Computed values

Crystal  Symmetry  Method  Result
orthorhombic Y4C5  Pbam  DFT (r2SCAN)  width of the spectral range with hyperbolic behavior 0.00 eV; chroma 1; color coordinate L* 62; a* (redness/greenness) 0.00; b* component in CIE L*a*b* color space 1; lowest of the three principal plasma energies 2.60 eV
rhombohedral ScLiSeS  R3m  DFT (r2SCAN)  shear elastic modulus 36 GPa; elastic modulus (E) 87 GPa
monoclinic Al2GaN3  Cm  DFT (r2SCAN)  λ (r2SCAN, 0.1 holes/atom) 0.25; Allen–Dynes log-average phonon frequency (0.1 holes/atom, r2SCAN) 35.6 meV; r2SCAN-based critical temperature for superconductivity in anisotropic theory under p-type doping of 0.1 holes per atom 0.0 K; superconducting Tc at 0.1 holes/atom (r2SCAN) 0.0 K
trigonal Cu3LaS3  P-31m  hybrid DFT (HSE06)  static k value 14